Computed values

Q: What does r2SCAN with HSE06 band edges give for a vacancy on the O sublattice (V_O) in schafarzikite-type ZnSb₂O₄ (8h position, fractional coordinates 0.14, 0.4, 0) (remark: further charges may be stable)?
A: The PL band width W(300 K) for hole capture by the 0 state is 0.48 eV.

Q: What does CCSD(T) embedded in RPA+ give for Bᵢ diffusion in monoclinic HfO₂ (+3 charge state) (remark: this method missed its lab check)?
A: The ΔEm ([0 0 1] direction) is 0.59 eV.

Task: estimate the DD-RSH-CAM result for interstitial Li in Cu2S (P43212).
Answer: (+1/0) CTL above the VBM 1.75 eV and (+1/0) CTL below the CBM 0.02 eV

Q: What does DFT-r2SCAN give for the L12 CuAu₃(110) surface (top layer CuAu, then 2 Au)?
A: The workfunction is 4.64 eV.

Q: What does r2SCAN with HSE06 band edges give for N on O's site in Zn2OS (I-42d)?
A: The N_unpaired (q = 0) is 1 and the N_unpaired (q = -1) is 0.00.

Q: What does DFT-r2SCAN give for the (10-10) surface of Y6ZnGe2S14 (P3) (ending in half a plane of Zn over 2 S)?
A: The mean specific surface energy is 0.68 J m⁻², the height of occupied surface states above the valence-band maximum (VBM) is 0.26 eV and the average of the principal surface stresses (mean of both faces, tension positive) is 0.2 N/m.

Task: estimate the DFT-HSE06 result for a native O interstitial (Oᵢ) in cubic HfOS (P2₁3, no. 198).
Answer: (+2/0) CTL above the VBM 0.58 eV, (+2/0) CTL below the CBM 3.43 eV, (0/−2) CTL above the VBM 3.07 eV and (0/−2) CTL below the CBM 0.94 eV

Task: estimate the r2SCAN+rVV10 result for the orthorhombic Ba₅P₉(111) surface (Fdd2, no. 43) (top layer Ba, then BaP).
Answer: workfunction 2.71 eV

Q: What does DFT-r2SCAN give for the rhombohedral La₂Zn₁₇(011̄2) surface (R3̄m, no. 166) (top layer 3 Zn, then 3 Zn and 2 Zn and, on the other side, top layer 3 Zn, then 2 Zn)?
A: The mean specific surface energy is 1.26 J m⁻² and the average of the principal surface stresses (mean of both faces, tension positive) is 0.8 N/m.

Q: What does r2SCAN+rVV10 give for SnSbTe4 (C2/m)?
A: The exfoliation energy per unit area is 19.7 meV/Å^2, the exfoliation energy is 102 meV/atom, the rigid-layer exfoliation energy is 27.8 meV/Å^2, the monolayer DOS at EF is 0.40 per eV per atom and the work function of the layer is 5.20 eV.

Task: estimate the r2SCAN+rVV10 with HSE06 band edges result for a vacancy on the Bi sublattice (V_Bi) in orthorhombic Sr₂MgBiSb (Cmc2₁, no. 36) (growth conditions most conducive to defect formation).
Answer: E_f(q = +3, EF = E_VBM) 1.28 eV, E_f(q = +2, EF = E_VBM) 0.55 eV, E_f(q = +1, EF = E_VBM) 0.64 eV, E_f(q = 0, EF = E_VBM) 1.62 eV, E_f(q = -1, EF = E_VBM) 3.03 eV and E_f(q = -2, EF = E_VBM) 4.54 eV

Task: estimate the PBE0 result for the Al–H complex (Al_Zr–Hᵢ) in monoclinic ZrO₂.
Answer: pair binding energy for Al_Zr⁰ + Hᵢ⁺¹ ⇌ (Al_Zr–Hᵢ)⁺¹ (energy cost of separating the pair) 0.39 eV, pair binding energy for Al_Zr⁻¹ + Hᵢ⁺¹ ⇌ (Al_Zr–Hᵢ)⁰ (energy cost of separating the pair) 0.78 eV and pair binding energy for Al_Zr⁻¹ + Hᵢ⁻¹ ⇌ (Al_Zr–Hᵢ)⁻² (energy cost of separating the pair) 0.09 eV

Task: estimate the DFT-HSE06 result for the Ag–Na complex (Ag_Zn–Na_Zn) in ZnO (remark: shallow levels aren't counted).
Answer: q_max (most positive stable charge) 0 e and lower limit of the stable charge-state range -2 e

Q: What does r2SCAN+rVV10 give for the monoclinic C₁₃H₁₄Cl₂N₂Zn(101̄) surface (P2₁/m, no. 11) (top layer 2 H, then 2 H (out of C₃H₄Cl), Cl, 2 C, C₃H₂Cl (out of C₃H₄Cl), ZnC₂H₂, C₂H, H, 2 C and C₂N₂H₄, from the bulk band edges)?
A: The conduction band minimum below the vacuum level is 3.18 eV.

Task: estimate the DFT-r2SCAN result for the gadolinium–ruthenium anti-site defect pair in orthorhombic Gd₃RuO₇ (Cmc2₁, no. 36) (charge: 0).
Answer: energy cost of swapping two nearby atoms 2.36 eV

Q: What does DFT-HSE06 give for interstitial Fe in rhombohedral YOF (R-3m) (remark: further charges may be stable)?
A: The (+4/+3) CTL above the VBM is 0.92 eV, the (+4/+3) CTL below the CBM is 5.72 eV, the (+3/+2) CTL above the VBM is 0.97 eV, the (+3/+2) CTL below the CBM is 5.68 eV, the (+2/+1) CTL above the VBM is 2.93 eV and the (+2/+1) CTL below the CBM is 3.71 eV.

Task: estimate the r2SCAN with HSE06 band edges result for H in an interstitial position (Hᵢ) in monoclinic AlNbO₄ (C2/m, no. 12) (growth conditions most conducive to defect formation).
Answer: defect formation energy with EF halfway between the VBM and CBM 0.14 eV

Task: estimate the DFT-HSE06 result for Se on Zn's site in Zn3BeSe4 (I-42m) (site 4d at 0 0.5 0.25) (remark: further charges may be stable).
Answer: (+2/+1) CTL above the VBM 0.23 eV, (+2/+1) CTL below the CBM 2.75 eV, (+1/0) CTL above the VBM 0.63 eV, (+1/0) CTL below the CBM 2.34 eV, (0/−2) CTL above the VBM 2.02 eV and (0/−2) CTL below the CBM 0.95 eV

Task: estimate the DFT-HSE06 result for H in an interstitial position (Hᵢ) in 2H-YCuO₂ (P6₃/mmc, no. 194).
Answer: (+1/0) CTL above the VBM 1.71 eV, (+1/0) CTL below the CBM 2.24 eV, (0/−1) CTL above the VBM 2.02 eV and (0/−1) CTL below the CBM 1.93 eV

Task: estimate the r2SCAN with HSE06 band edges result for Bi vacancy in Bi2Ti4O11 (C2/c) (in the growth that favours it most).
Answer: defect formation energy with EF halfway between the VBM and CBM 1.92 eV

Task: estimate the DFT-r2SCAN result for the (110) surface of Y11In6Ge4 (I4/mmm) (ending in Y2In (out of Y4In) over Y5Ge2).
Answer: workfunction 3.30 eV

Task: estimate the DFT-HSE06 result for the monoclinic ordered AgGaTe₁.₅Se₀.₅(110) surface (C2, no. 5) (top layer Te, then Ga, Te and Ga, from the bulk band edges).
Answer: ionization potential (IP) 5.49 eV

Q: What does r2SCAN+rVV10 with HSE06 band edges give for an As dopant on a Se site (As_Se) in monoclinic CsGaSe₃ (P2₁/c, no. 14) (4e site at (0.05, 0.68, 0.86), most favorable growth conditions for the defect)?
A: The defect formation energy with EF halfway between the VBM and CBM is 0.96 eV.

Q: What does DFT-HSE06 give for a randomly mixed alloy of SbBiSe₃ (Pnma, no. 62)?
A: The calculated E_gap is 1.46 eV.